clean Si(001)-2×1 with rebonded SB steps, reaction GeH4(g) → GeH3* + H* (dissociative adsorption) at two neighbouring rebonded atoms at a step's foot (bare Si and bare Si), 4.73 nm² cell by rev-vdW-DF2//r2SCAN+rVV10 (remark: not checked against measurements; other bonds change too; the steps were kept buckled, though a level form with spins is lower in some methods) → adsorption energy before reaction (negative if bound) -0.50 eV
gas-phase reaction Si(CH3)3(NHSi(CH3)3) + Si(CH3)(OSiH3)3 → Si(CH3)4 + Si(CH3)3(NHSi(OSiH3)3), second reactant: a molecular model of a methyl; surface modeled: a low-k organosilicate by PW6B95-D3(BJ)//ωB97X-D3(BJ) (remark: not checked against measurements) → enthalpy change from reactants to products at 298 K -9.1 kJ/mol
zero-bias MIM junction of FE Hf0.5Zr0.5O2(111) (Pca2_1) with Ru(0001) on both sides, 6 cation planes thick, ordered alloy, hcp Ru strained to fit the film, abrupt single-domain model, polarization counted from cubic fluorite, with W in place of all the outermost cations and 1 O added for each outermost cation at its top interface, polarized away from the top interface, at the interface that the polarization points away from by r2SCAN+rVV10 (remark: not checked against measurements; the film became distorted at an interface; the film reconstructed here) → distance along the interface normal from the film's last cations to the 1st electrode layer 3.57 Å, first-layer buckling of the electrode 0.13 Å, σ_Bader (electrode half next to the interface) 3.81 e/nm², average Bader charge of the film's outermost O atoms -0.95 e, maximum vertical offset Δz of the film's O from its outermost cations (positive toward the electrode) 1.93 Å
rutile-type TiO2 with 4 Ga and 4 Ta substituted on the Ti sublattice per 8-formula-unit cell, minimum-energy configuration among those sampled, fully optimized, P-421m symmetry, axes as in undistorted rutile, ordered a ≤ b by r2SCAN+rVV10 (remark: this method missed its lab check; undoped rutile TiO2 comes out much too soft) → soft phonon frequency for polarization along a 105 cm-1, frequency of the soft mode polarized along b 105 cm-1, c-axis soft-mode frequency 293 cm-1, soft-mode dielectric strength normalised to the sum over all polar phonons (E ∥ a) 0.21, soft-mode share of the b-axis lattice permittivity 0.21, soft-mode share of the c-axis lattice permittivity 0.32
splitting of surface-bound SiH2Cl2 into surface-bound SiHCl2 and one hydrogen adatom on the Si termination of C54-TiSi2(111) precovered with N(CH3)2 at an areal density of 3.7 nm⁻², slab area 1.36 × 10⁻¹⁴ cm² per cell by rev-vdW-DF2 (remark: this method missed its lab check on clean surfaces' barriers; the layer rearranges into a higher form than its reference, and a lower one may exist) → Ea,rev (from separately adsorbed products) 0.84 eV, transition-state energy referenced to the vapour-phase reactant 0.02 eV
gas-phase reaction MoOCl4 + SiH4 → Mo(O)HCl3 + SiH3Cl by ωB97M-V//PBE0-D3(BJ) (remark: not checked against measurements) → reaction enthalpy change, ΔH_rxn (298 K) -41.2 kJ/mol, free energy change ΔG for the reaction at 298 K, 1 bar -51 kJ/mol, free energy change ΔG for the reaction at 500 K, 1 bar -57 kJ/mol, free energy change ΔG for the reaction at 700 K, 1 bar -64 kJ/mol
Ru(CO) adsorbed on Ru(0001) precovered with 11.8 O per nm², 1.02 nm² cell by RPBE//rev-vdW-DF2 (remark: the same calculation in rev-vdW-DF2 missed its lab check on clean surfaces) → reaction energy to form it from solid ruthenium and gaseous CH4, H2O and H2 3.08 eV, E_ads − E_ads(clean surface), positive if weaker 0.56 eV
Zr-doped t-HfO2 (P42/nmc) at 75% of cation sites, with dopants filling successive neighbouring cation planes perpendicular to the polar-phase b axis, no applied stress or strain, modeled with a Zr24Hf8O64 cell by GGA-PBEsol (remark: the same calculation in r2SCAN+rVV10 missed its lab check) → energy above the polar orthorhombic phase (Pca2_1) 38.3 meV per formula unit
gaseous AlMe2(OSiH3), name: dimethyl(siloxo)aluminium by ωB97X-D3(BJ) → central atom–ligand distance d(Al–C) 1.946 Å, Al–O distance 1.702 Å, ∠C–Al–C 125 deg, smallest ∠(C–Al–O) 117 deg, widest C–Al–O angle 118 deg
MoO2(CH3)F on Mo(110) by rev-vdW-DF2 (remark: this method missed its lab check) → E_f [Mo(s)/CH4(g)/HF(g)/H2O(g)/H2(g) references] -3.11 eV
HfO2 (hafnium oxide) in Pca2_1, Pd substitutional on Hf (Pd_Hf) by DD-RSH-CAM → zero-phonon line for electron capture in charge state -1 4.05 eV, relaxation energy E_rel (electron capture, initial charge -1) 1.56 eV, avg. phonon energy (e⁻ capture at q = -1) 75 meV, lower bound on the HR factor for electron capture at charge -1 20.8, classical electron capture barrier ΔEb (initial charge -1) 1.00 eV, PL band maximum ħω_max for radiative capture of a CBM electron in charge state -1 2.49 eV
Dy$_2$O$_3$ in Ia$\bar{3}$, In dopant on a Dy site, at the 8a Wyckoff position with 6 O nearest neighbours, average distance 2.28 Å by DD-RSH-CAM (remark: the host's gap may be too wide; 4f levels left out) → (0/-2) CTL above the VBM 6.00 eV, (0/-2) CTL below the CBM 0.74 eV
gas-phase oxidative addition Rh(C2H4)Cp + SiH2Cl2 → RhH(SiHCl2)(C2H4)Cp by r2SCAN-D4//ωB97X-D3(BJ) (remark: the same calculation in ωB97M-V missed its lab check on transition metals' reaction enthalpies) → enthalpy change from reactants to products at 298 K -216.7 kJ/mol
hydroxylated m-ZrO2(-111) (4.5 bridging OH nm⁻²), reaction O-H* + O-Hf(NMe2)3* → (O)2Hf(NMe2)2* + HNMe2 (later ligand exchange; following O-H* + Hf(NMe2)4 → O-Hf(NMe2)3* + HNMe2; the grafted Hf is bonded to two O of the surface), slab model with a 1.33 nm² lateral cell by r2SCAN+rVV10 (remark: this method missed its lab check on barriers; may be largely strain) → activation energy 1.20 eV, backward barrier from the adsorbed products 1.02 eV
amorphous SiO2 with 2.1 OSiMe3 and 2.1 OH per nm², surface Si atom (bonded to O and 2 C, and to O of the adsorbate; 1.6 Å below the adsorbate-free surface's top heavy atom) beside reacted RuO4 (turned into CH3O4Ru (with CH3 from the slab, on Si)), adsorbed at an areal density of 0.69/nm² by HSE06 ΔSCF on r2SCAN+rVV10 geometries (remark: its lab check passed, but had no case like this; one small patch, and a learned potential made the glass; the surface is metastable, as it has a lower form; other products may be lower) → silicon 2p3/2 ionisation energy referred to the adsorbate-free surface's vacuum level after calibration against a single measured line 106.40 eV, Si 2p3/2 BE shift from the substrate signal -2.02 eV
gas-phase reaction WF4 + H2 → WHF3 + HF by CCSD(T)//PBE0-D3(BJ) (remark: not checked against measurements; the products need a change of spin; oxidative addition wasn't searched) → ΔH^‡ at 298 K for one step, referenced to isolated reactants 143.2 kJ/mol
amorphous In-Ga-Zn oxide (In:Ga:Zn = 2:3:1), O atom (bonded to 2 In and 1 Ga; 3.86 Å from the defect) at interstitial H (charge +1; as a hydroxyl; nearest metals Ga at 2.4 Å, In at 2.6 Å, In at 2.9 Å, Zn at 3.0 Å and Ga at 3.1 Å) by LAK on r2SCAN geometries (remark: such values missed their lab check; a learned potential made the glass; includes a lasting rearrangement of the glass) → ¹⁷O QCC (C_Q) 4.46 MHz
V_Ga decorated with H near the a-Al2O3/a-InGaZnO4 interface, 2.2 Å deep in a-InGaZnO4, measured from interface 1 by HISS (remark: one site in one model; the passivant doesn't stay bonded at the defect; includes a wider rearrangement of the stack; an unsure charge correction; its depth differs with its charge; the same calculation in HSE06 missed its lab check) → +4/+2 trap level above the valence band edge of amorphous InGaZnO4 1.61 eV, 0/-2 trap level above the valence band edge of amorphous InGaZnO4 2.35 eV
amorphous phase of In-Ga-Zn-O with 1:1:2 cation stoichiometry, O atom (bonded to 3 In and 1 Zn; 3.08 Å from the defect) at an O vacancy holding one H (charge -1; as H on metal; the missing O was bonded to 1 In and 2 Zn; nearest metals Zn at 1.9 Å, Zn at 2.3 Å, Zn at 2.9 Å, In at 2.9 Å and Zn at 3.3 Å) by r²SCAN (remark: such values missed their lab check; a learned potential made the glass; it may ionize in a larger cell; metals trap two of the electrons, and in HSE06 such forms are almost never as stable as charge +1; includes a lasting rearrangement of the glass) → ¹⁷O QCC (C_Q) -2.38 MHz, asymmetry parameter η of the electric field gradient tensor 0.52
aqueous conversion of [Y(NH3)(OH)(H2O)6]²⁺ (dodecahedral, singlet) to [Y(NH3)(OH)(H2O)5]²⁺ (capped octahedral, singlet), water in the balanced reaction taken as liquid by PBE0-D3(BJ)/SMD//B3LYP-D4 with no outer waters (remark: not checked against measurements) → standard Gibbs energy difference (products − reactants) at 25 °C -6.3 kJ/mol
RhSi (rhodium silicide) in Pnma, Co substitutional on Rh (Co_Rh) by RPBE (remark: it's magnetic in only some functionals) → m_loc(Co defect), sign relative to the total moment of the cell 0.00 Bohr magnetons
decomposition of surface-bound AlH3Br to surface-bound AlH2Br and hydrogen adatom on W(110) by rev-vdW-DF2 → Al-H separation at the saddle point for the dissociating bond 1.93 Å, abs(ν_imag) at the TS, rigid slab 280 cm-1, transition-state net Bader charge of the adsorbate -0.43 e, change in forward activation energy on including zero-point energy -0.05 eV
Al(N(CH3)2)2F adsorbed on a (100)-oriented, aluminum-terminated RuAl substrate by detailed balance with unit sticking on RPBE//rev-vdW-DF2 (remark: the same calculation in rev-vdW-DF2 missed its lab check on binding energies) → log10(k_des/s⁻¹) at 200 °C 0.5, log10(k_des/s⁻¹) at 300 °C 3.9, log10(k_des/s⁻¹) at 400 °C 6.3
the gas-phase dissociative electron attachment e⁻ + RuF2Cl2 → RuFCl2⁻ + F by r2SCAN-D4//ωB97X-D3(BJ) (remark: not checked against measurements; a ground state's spin is unsure) → thermochemical threshold Eth(0 K) 0.27 eV
wurtzite zinc oxide in P6_3mc, Ag substitutional on Zn (Ag_Zn), charge 0, spin 1/2, about C3v symmetry, nucleus: Zn with 4 O at 1.96 to 2.00 Å, 3.26 Å from the atom with the most spin, mean of 3 alike by HSE06 (remark: the isotropic part lacks core polarization) → ⁶⁷Zn principal hyperfine coupling constant (smallest in magnitude) -5.87 MHz, middle ⁶⁷Zn A-tensor principal value (ordered by magnitude) -6.18 MHz, largest-magnitude principal value of the ⁶⁷Zn hyperfine tensor -7.97 MHz
LaPdP in P63/mmc, r2SCAN structure by HSE06 → average Fermi velocity 5.11 ×10⁵ m/s
beta-Si3N4 in P63/m, Ir on Si's site by G₀W₀@r2SCAN + r2SCAN relaxation energies (remark: spin-orbit coupling matters here, and is left out; less sure for a partly filled d or f shell; the host's gap may be too narrow; not converged with the cell's size; not checked against measurements) → (+1/0) CTL above the VBM 1.91 eV
the gas-phase dissociative ionization e⁻ + SnCl2(NMe3) → SnCl(NMe3)⁺ + Cl + 2 e⁻ by r2SCAN-D4//ωB97X-D3(BJ) (remark: not checked against measurements) → thermochemical threshold Eth(0 K) 10.16 eV
near-interface Si dangling bond backed by three N, Si3N4 on the polar faces of GaN, 5.1 Å into the amorphous Si3N4 from interface 2, the N face, (000-1), of GaN against Si3N4, total charge 0, reaction: Si• + NH3 → Si-NH2 + H by HSE06 + transition-state theory with a kT/h prefactor (remark: one path at one site in one model; the bonds that change differ from those named; the released atom ends up bonded, not free; a carrier stays in the bands, so the reacting atoms have another charge; not checked against measurements) → common logarithm of the forward rate coefficient in s⁻¹, with zero-point correction, at 125 °C 5.2, common logarithm of the forward rate coefficient in s⁻¹, with zero-point correction, at 400 °C 8.6, log10(k_rev/s⁻¹) with zero-point energy correction at 125 °C 5.3, log10(k_rev/s⁻¹) with zero-point energy correction at 400 °C 8.6
wurtzite AlN with 4.17% B on the cation sublattice, Al46B2N48 SQS (one configuration), (0001) film strained biaxially by -1%, homogeneous +P to -P or reverse switching through the layered hexagonal structure by HSE06 on r2SCAN+rVV10 geometries (remark: not checked against measurements) → energy barrier for polarization reversal 493.5 meV per formula unit
Si substituting for Hf paired with an O vacancy at the 180° domain wall on (010) in polar orthorhombic (Pca2₁) HfO2, opposite sign of tetragonal distortion in the two domains, no polar-layer offset, local Pbca structure, defect of charge 0 at fractional coordinates (0, 0, 0) and (0.25, -0.25, 0.25) of the paraelectric parent, 3-coordinated oxygen site, wall area 53 Å² per defect by LDA on r2SCAN+rVV10 geometries (remark: not checked against measurements) → E_bind (defect–wall, positive when attractive) 0.053 eV, absolute energy difference between the two domains 0.001 eV
CaSi (calcium monosilicide) in Cmcm, Si interstitial (Si_i) by RPBE + transition-state theory with r2SCAN vibrations (remark: the same calculation in r2SCAN missed its lab check on diffusion in compounds; a lower path may exist) → log10(D_defect,a / cm² s⁻¹) at 300 °C -7.5